Computed values

Q: What does HSE06 hybrid DFT give for oxygen vacancy with incorporated fluorine near the interface between amorphous La2O3 and the amorphous SiO2 beneath it (in the amorphous La2O3, 2.4 Å away from interface 1) (remark: one site in one model; a lower electronic state wasn't relaxed; a broken-symmetry spin state; includes a wider rearrangement of the stack; not checked against measurements)?
A: The E_b(F) referenced to F interstitial 5.2 Å inside a-La2O3, bound > 0, E_F = E_C of a-La2O3 is -0.74 eV.

Task: estimate the DFT (PBEsol) result for an anatase TiO2 supercell of 16 formula units with 1 Ti replaced by Zn and 2 H added interstitially (lowest-energy configuration in the search, zero-stress geometry, symmetry P1, a ≤ b along the parent anatase axes, single-domain crystal at constant strain, 0 K) (remark: the same calculation in r2SCAN+rVV10 missed its lab check).
Answer: Tr(ε_static)/3 50.6, ε_s along a 60.4, static dielectric constant along b 64.3 and static permittivity ε_c 27.0

Q: What does r2SCAN meta-GGA give for Ir on Ga's site in GaAl3P4 (P-43m) (an ordered alloy) (remark: this charge state isn't settled)?
A: The minimum Ir–P interatomic distance in charge state 0 is 2.32 angstrom and the off-centre displacement of the Ir atom at charge 0 is 0.00 angstrom.

Task: estimate the r2SCAN+rVV10 result for the reaction HCl(g) → HCl(surface, split or whole) on originally pristine α-quartz SiO2(0001) siloxane surface that has adsorbed 3.5 HCl per square nanometer (surface area of 1.44 nm² per cell) (remark: not checked against measurements; a rebuilt layer, which a real surface needn't reach).
Answer: coverage-averaged reaction energy, 2.8 nm⁻² → this coverage -0.75 eV

Task: estimate the optB88-vdW//rev-vdW-DF2 result for the reaction 5 Ti(N(CH3)2)4(g) + 3 SiH4(g) → Ti5Si3(s) + 20 CH3NCH2(g) + 16 H2(g) (remark: this method missed its lab check, putting depositions too far uphill).
Answer: electronic energy change of the reaction, ΔE 27.39 eV, free energy change of the reaction at 200 °C, 1 bar of each gas 5.56 eV, free energy change of the reaction at 300 °C, 1 bar of each gas 1.75 eV and free energy change of the reaction at 400 °C, 1 bar of each gas -2.10 eV

Task: estimate the PBEsol ΔSCF on r2SCAN+rVV10 geometries result for a Ti atom (in Br2Ti; bonded to 2 Br, and to 2 O of the surface) of the adsorbed product of the step O-H* + O-TiBr3* → (O)2TiBr2* + HBr (earlier: TiBr4 binds at O-H and loses Br as HBr) on hydroxylated (001) surface of anatase TiO2 with 4.7 terminal OH groups per nm² (surface coverage 0.78 nm⁻²) (remark: its lab check passed, but had no case like this; the real surface's full reconstruction is left out; its calibration, in a metal, may not carry over; the product may have lower forms; less sure for a transition metal in a compound).
Answer: E_B(Ti 2p3/2) (adsorbate-free surface E_vac = 0, calibrated to one experimental line) 462.49 eV

Task: estimate the r2SCAN ΔSCF on r2SCAN+rVV10 geometries result for a Cl atom (bonded to Si, and to Ir of the surface) of intact adsorbed SiCl2 on Ir(111) with a quarter monolayer of O adsorbed at fcc hollows in a (2×2) pattern (surface coverage 0.98 nm⁻²) (remark: its lab check passed, but had no case like this; a bond of the surface opens).
Answer: BE(Cl 2p3/2) relative to the Fermi edge with single-line experimental calibration 198.67 eV

Q: What does transition-state theory on RPBE//r2SCAN+rVV10 give for the ligand transfer F* + AlCl3 → Cl* + AlFCl2, which hands Cl to a top Al atom (originally bonded to 2 O and 2 F) on a-Al2O3 surface, F surface density 7.2 nm⁻² (surface area of 1.11 nm² per cell) (remark: r2SCAN+rVV10 missed its lab check on barriers; one patch of a glass that a learned potential made; the barrier may be largely the molecule's release from another site; the products lie above the transition state; the surface is metastable, as it has a lower form)?
A: The log10 of the unimolecular rate constant in s⁻¹ at 150 °C, adsorbed state to transition state is 1.7, the log10 of the unimolecular rate constant in s⁻¹ at 250 °C, adsorbed state to transition state is 3.8 and the log10 of the unimolecular rate constant in s⁻¹ at 350 °C, adsorbed state to transition state is 5.1.

Q: What does DFT (PBEsol) give for a monolayer of GeTe isostructural with SnS (zigzag polar variant, lattice held at that of the polar form) (remark: not checked against measurements; the gap closes, so it's sensitive to the k-mesh)?
A: The total-energy difference E − E(polar) is 6.54 meV per 4-atom cell.

Q: What does PBEsol on HSE06 geometries give for an aluminum atom occupying a gallium lattice site complexed with a zinc atom occupying a gallium lattice site (Al_Ga–Zn_Ga) in gallium nitride (charge 0, spin 1/2, about C1 symmetry, nucleus: Ga with 4 N at 1.93 to 1.96 Å, 1.95 Å from the atom with the most spin, the 2nd highest in isotropic coupling's size of 3 such)?
A: The ⁶⁹Ga quadrupole coupling constant is 10.0 MHz and the atomic spin population (Voronoi partitioning) is -0.001 electrons.

Q: What does HSE06-D3(BJ) on r2SCAN+rVV10 geometries give for one He atom on free-standing monolayer 1H-MoS2 with a vacancy of one Mo and three of its S neighbours (cut from the upper face) (permeation TS) (remark: the defect has reconstructed, with an atom moved to another site)?
A: The net spin magnetisation is 2 μ_B, the maximum magnitude of an atomic moment opposed to the main moment, PAW-sphere integrated is 0.57 μ_B, the magnitude of the largest atomic moment in its PAW sphere is 0.77 μ_B and the calculated occupied–unoccupied gap at the Brillouin-zone centre (77-atom periodic sheet) is 0.75 eV.

Task: estimate the PBEsol on r2SCAN geometries result for solute Bi atoms in molybdenum monocarbide (P-6m2, no. 187) (rich limits from the elemental reference phases or the onset of spontaneous vacancy formation, neglecting secondary compound phases) (remark: the same calculation in r2SCAN missed its lab check; this route is in doubt).
Answer: activation energy for Mo-vacancy-mediated diffusion at equilibrium under Mo-rich conditions, referenced to the most stable site 8.66 eV and equilibrium activation energy Q for diffusion via Mo vacancies in the C-rich limit, measured from its lowest-energy site 8.21 eV